Q: What does r2SCAN give for Rh at the bcc Mo Σ11 (332)[1-10] symmetric tilt boundary (Γ = 1/0.93 atoms/nm²) (remark: this method missed its lab check)?
A: The E_seg at the most favorable segregation site, relative to a substitutional site in bulk Mo (negative if bound) is -1.63 eV.